Simulation summary

1. wurtzite AlN with Ga on 16.7% of the cation sites and Y on 16.7% of the cation sites, stress-free, one quasi-random Al32Ga8Y8N48 cell: LDA (remark: the same calculation in r2SCAN+rVV10 missed its lab check) electromechanical coupling coefficient k_t² 9.9 %
2. amorphous multicomponent oxide with In, Ga and Zn cations in a mole ratio of 4:1:1, Zn atom (bonded to 5 O; to 4 O without the defect; 2.46 Å from the defect) at interstitial H (charge -1; as a hydroxyl; nearest metals Zn at 2.5 Å, In at 2.8 Å, In at 2.8 Å, Ga at 3.0 Å and Ga at 3.1 Å): HSE06 on r²SCAN geometries (remark: such values missed their lab check; a learned potential made the glass; it may ionize in a larger cell; metals trap two of the electrons, and in HSE06 such forms are almost never as stable as charge +1) ⁶⁷Zn NQCC (C_Q) -31.5 MHz
3. single O_Si defect 1.9 Å beneath the Si-terminated NbSi<sub>2</sub>(10-12) surface, O does not stay on-site when relaxed: rev-vdW-DF2 (remark: metastable, as a structure with a displaced host atom lies lower) Δz of O from the topmost clean-surface atoms (positive outward) -0.20 Å, Δr(O) relative to the lattice site 1.92 Å, closest oxygen–silicon contact distance 1.77 Å, closest oxygen–niobium contact distance 2.00 Å, partial charge on O from Bader analysis -1.38 e, greatest distance moved by a host atom 0.32 Å
4. amorphous ternary oxide containing indium and zinc in a mole ratio of 2 to 1, In atom (with a share of the trapped electrons; neighbours O at 2.14, 2.16, 2.20 and 2.42 Å; nearest metal In at 2.80 Å; 2.84 Å from the defect) at interstitial H (charge -1; as a hydroxyl; nearest metals In at 2.5 Å, In at 2.8 Å, In at 2.8 Å, In at 3.1 Å and In at 3.4 Å): r²SCAN ΔSCF (remark: not checked against measurements; a learned potential made the glass; metals trap two of the electrons, and in HSE06 such forms are almost never as stable as charge +1; includes a lasting rearrangement of the glass; without the cell's charged background, about 0.2 eV higher per unit of positive charge) ΔBE(In 3d) relative to the In mean in the defect-free film -0.40 eV